[r2SCAN] amorphous InGaZnO4 of low density (5.24 g/cm³), O atom (bonded to 1 In, 2 Ga and 1 Zn; 3.07 Å from the defect) at interstitial H (charge -1; as a hydroxyl; nearest metals Zn at 2.5 Å, In at 2.7 Å, In at 2.9 Å, Zn at 3.0 Å and In at 3.4 Å) (remark: such values missed their lab check; a learned potential made the glass; the structure isn't a minimum in HSE06; it may ionize in a larger cell; metals trap two of the electrons, and in HSE06 such forms are almost never as stable as charge +1; the sign means little, as η is near 1): ¹⁷O quadrupolar coupling constant C_Q = 2.95 MHz, asymmetry parameter of the nuclear quadrupole interaction = 0.96
[r2SCAN] amorphous multicomponent oxide with In, Ga and Zn cations in a mole ratio of 1:1:2, O atom (bonded to 1 In and 3 Zn at 1.91 to 2.26 Å), non-defective cell, melt-quench realization 5 (remark: such values missed their lab check; a learned potential made the glass): ¹⁷O quadrupolar coupling constant C_Q = 2.39 MHz, asymmetry parameter of the nuclear quadrupole interaction = 0.34
[r2SCAN] amorphous Ga-Zn oxide (Ga:Zn = 5:1), O atom (bonded to 3 Ga; to 2 Ga and 1 Zn without the defect; 3.54 Å from the defect) at interstitial H (charge +1; as a hydroxyl; nearest metals Ga at 2.3 Å, Ga at 2.4 Å, Ga at 2.5 Å, Ga at 2.5 Å and Ga at 3.1 Å) (remark: such values missed their lab check; a learned potential made the glass): ¹⁷O quadrupolar coupling constant C_Q = 4.72 MHz, asymmetry parameter of the nuclear quadrupole interaction = 0.57
[LAK on r2SCAN geometries] amorphous In-Ga-Zn oxide (In:Ga:Zn = 1:2:1), O atom (bonded to 2 Ga and 1 Zn; 3.22 Å from the defect) at an O vacancy holding two H (charge +2; as one H on metal and a hydroxyl; the missing O was bonded to 1 Ga and 3 Zn; nearest metals Zn at 1.8 Å, Zn at 1.9 Å, Zn at 2.1 Å, Ga at 2.4 Å and In at 3.4 Å) (remark: such values missed their lab check; a learned potential made the glass): ¹⁷O quadrupolar coupling constant C_Q = 4.65 MHz